DFT results

We ran ωB97M-V/SMD//B3LYP-D4 on the fourth intermediate in the aqueous cleavage of the Ge-N bond of GeF3-NH2 (a cluster model of the oxidised surface of a nitride of Ge) by water (3 further explicit waters, in pure water, associative path; at this point: adduct) and found that its Ge–N(leaving group) Wiberg bond index is 0.49, its central Ge atomic charge (IAO) is 1.81 e and its IAO charge on the leaving N is -0.74 e.

We ran ωB97M-V/SMD//B3LYP-D4 on the first transition state in the aqueous cleavage of the Ge-N bond of GeF3-NH2 (a cluster model of the oxidised surface of a nitride of Ge) by acid hydrolysis with H3O⁺ (3 further explicit waters, etchant at 1 mol/L, associative path; at this point: Ge-O forms) and found that its Ge–N(leaving group) Wiberg bond index is 0.92, its central Ge atomic charge (IAO) is 1.94 e and its IAO charge on the leaving N is -0.94 e.